Computed values

[rev-vdW-DF2] OH-terminated α-cristobalite SiO2(101) with 4.9 single Si-OH groups per nm², band of the bend of CH bonded to two C (mixed with the rock of CH3 bonded to O; the 2nd highest in wavenumber of 8 such; 2 modes per cell) at the reacting site after the step O-H* + SiPh(OMe)3 → O-SiPh(OMe)2* + MeOH, 1.6 nm² cell (remark: such values missed their lab check in r2SCAN+rVV10; the product may have lower forms): harmonic band position averaged over modes with intensities as weights = 1171 1/cm